First-principles data

polar orthorhombic (Pca21) HfO2 with Sn on 6.25% of the cation sites, clamped to the polar phase's (111) plane at 0% biaxial strain, in its own lowest orientation, one quasi-random Hf30Sn2O64 cell
functional: r2SCAN+rVV10
mean Bader net atomic charge on tin: 2.60 e
mean Bader net atomic charge on hafnium: 2.73 e
mean Bader net atomic charge on oxygen: -1.36 e